Simulation summary

* am-HfO$_{2}$ with 6.7 F per nm² of surface, ligand transfer F* + Si(CH3)3(NMe2) → NMe2* + SiF(CH3)3, which hands NMe2 to a top Hf atom (originally bonded to 5 F and 1 O), 1.19 nm² supercell: r2SCAN+rVV10 (remark: one patch of a glass that a learned potential made; the surface is metastable, as it has a lower form) r(N-Hf) at the TS, bond formed 2.16 angstrom, r(Si-F) at the TS, bond formed 1.77 angstrom, interatomic Si-N distance in the activated complex (bond cleaved by the reaction) 2.51 angstrom, interatomic F-Hf distance in the activated complex (bond cleaved by the reaction) 2.13 angstrom, lower bound on the imaginary frequency of the transition state 122 cm-1